Calculated properties

formula & method & shortest V–Si bond distance between the central atom and a ligand [Å] & r$_{max}$(V–Si), central atom to ligand [Å] & intrinsic atomic orbital (IAO) charge of the central V atom [e] & Bader charge of the central V atom [e] \\
\hline
gaseous V(SiMe3)4 & PBE0-D3(BJ) & 2.398 & 2.546 & 0.61 & 0.90 \\